Simulation summary

Q: What does r2SCAN+rVV10//rev-vdW-DF2 give for cyclo[CH2CH2CHCHCH] adsorbed on Mo/N-terminated β-Mo2N(001) (remark: the same calculation in rev-vdW-DF2 missed its lab check)?
A: The energy of formation from CH4(g) and H2(g) is 3.60 eV.

Q: What does rev-vdW-DF2 give for CHOH adsorbed on Ru(0001) (remark: some starts fell apart, so it may be short-lived)?
A: The shortest C–Ru bond length between adsorbate and surface is 2.06 Å, the shortest O–Ru bond length between adsorbate and surface is 2.21 Å, the intramolecular C–H bond length of the adsorbed species is 1.10 Å, the intramolecular C–O bond length of the adsorbed species is 1.48 Å and the intramolecular O–H bond length of the adsorbed species is 0.98 Å.

Q: What does rev-vdW-DF2 give for an ordered monolayer of the thiol C12H10S (R-SH → RS* + ½ H2, R = biphenyl-4-yl) on bare Au(111) surface (3.43 molecules per nm², 1 per cell) (remark: not checked against measurements; without the herringbone reconstruction)?
A: The work function Φ of the uncoated substrate is 5.47 eV.

Task: estimate the r2SCAN meta-GGA result for Mg and Ta co-doped wurtzite AlN (16.7% and 8.33% of cation sites, respectively) ((0001) film at -1% biaxial strain, one quasi-random Al36Mg8Ta4N48 cell, single domain) (remark: not checked against measurements).
Answer: stress-form piezoelectric constant (e33) 1.51 C m⁻², stress-form piezoelectric constant (e31) -0.60 C m⁻², stress-form piezoelectric constant (e15) -0.33 C m⁻² and piezoelectric stress constant e31,f of a clamped thin film -1.14 C m⁻²

Task: estimate the r2SCAN+rVV10//PBE0-D3(BJ) result for the gas-phase reaction CH3F → CHF + H2 (remark: not checked against measurements).
Answer: ΔrH(298 K) 387.6 kJ/mol

Task: estimate the r2SCAN ΔSCF on r2SCAN+rVV10 geometries result for an N atom (in C4H11NSi; bonded to 2 C and Si; accepting an H bond from O) of the adsorbed product of the step O-SiMe2(NMe2)* + H → O-SiMe2(NMeCH2)* + H2 (earlier: SiMe2(NMe2)2 binds at O-H and loses NMe2 as HNMe2) on α-cristobalite SiO2(101) slab with single (Q3) silanols at a coverage of 4.9 nm⁻² (coverage 0.61 per nm²) (remark: not checked against measurements; the product may have lower forms).
Answer: N 1s photoemission peak shift on the binding-energy scale, taking N coordinated to 2 C and one Si in vapor-phase SiMe2(NMe2)2 as zero 1.10 eV, initial-state N 1s binding-energy shift vs. N bound to 2 C and Si in gas-phase bis(dimethylamino)dimethylsilane 1.78 eV and screening contribution to ΔBE(N 1s) relative to N bonded to 2 C and Si in gaseous (CH3)2Si[N(CH3)2]2 -0.68 eV

Task: estimate the harmonic transition-state theory on r2SCAN+rVV10//rev-vdW-DF2 result for the reaction CuI* + Zn* → ZnI* + Cu* on Cu(111) (remark: the same calculation in rev-vdW-DF2 missed its lab check on barriers; no saddle, and the path may rise further).
Answer: log10 of the forward reaction rate per site in s⁻¹ at unit coverages and 200 °C 10.0, log10 of the forward reaction rate per site in s⁻¹ at unit coverages and 300 °C 10.6, log10 of the forward reaction rate per site in s⁻¹ at unit coverages and 400 °C 11.0 and log10(k_rev/s⁻¹) at 300 °C, per site at unit coverages 13.1

Task: estimate the ωB97M-V/SMD//B3LYP-D4 result for the second transition state in the aqueous cleavage of the Zr-N bond of ZrF3-NHZr(OH)3 (a cluster model of the oxidised surface of a nitride of Zr) by F⁻ (3 further explicit waters, etchant at 1 mol/L, a path on which the metal first binds the new group; at this point: Zr-N breaks).
Answer: Zr-N Wiberg bond order (bond to the leaving group) 0.06, intrinsic atomic orbital (IAO) charge on the Zr center 1.86 e and intrinsic atomic orbital (IAO) charge of the departing nitrogen -0.99 e

Task: estimate the PBEsol + harmonic transition-state theory on rescaled r2SCAN geometries and vibrations result for H_i migration in Al2 Cu1 (space group I4/mcm) (no tunneling, in the slowest direction, within the (001) plane) (remark: not checked against measurements; in at least one functional the barrier is too small to resolve; rough, as the barrier is comparable to kT).
Answer: base-10 logarithm of the diffusivity D (m²/s) at 100 °C -11.6, base-10 logarithm of the diffusivity D (m²/s) at 400 °C -9.3, base-10 logarithm of the diffusivity D (m²/s) at 800 °C -8.3, diffusion Ea (local Arrhenius slope, 400 °C) 0.37 eV and log₁₀ of the diffusivity prefactor in m²/s at 400 °C -6.5

Task: estimate the B2GP-PLYP-D3(BJ)//ωB97X-D3(BJ) result for the gas-phase dissociative ionization e⁻ + GaMeI → GaMe + I⁺ + 2 e⁻ (remark: not checked against measurements).
Answer: thermochemical reaction threshold ΔE(0 K) 12.04 eV

Q: What does PBEsol + dilute-defect thermodynamics with r2SCAN vibrations give for Si on the Ru site (SiRu) in Ru2 Si1 (space group Pnma) (site of multiplicity 4 and symmetry .m., lowest such form found) (remark: not checked against measurements)?
A: The log₁₀ of the thermal-equilibrium defect concentration per lattice site at 400 °C at exact stoichiometry is -7.3, the lg cd at thermal equilibrium, 400 °C, +0.2 at.% Ru off stoichiometry, cd per lattice site is -12.0 and the lg cd at thermal equilibrium, 400 °C, +0.2 at.% Si off stoichiometry, cd per lattice site is -2.7.

Q: What does transition-state theory on r2SCAN-D4//PBE0-D3(BJ) give for the gas-phase reaction Si(nPr)(OMe)3 + NH3 → Si(nPr)(NH2)(OMe)2 + MeOH (remark: not checked against measurements; the barrier from the reactants' complex may be much higher)?
A: The decadic logarithm of the rate per molecule (s⁻¹) at T = 200 °C with 100 Pa of the co-reactant is -11.1, the decadic logarithm of the rate per molecule (s⁻¹) at T = 300 °C with 100 Pa of the co-reactant is -8.8 and the decadic logarithm of the rate per molecule (s⁻¹) at T = 400 °C with 100 Pa of the co-reactant is -7.2.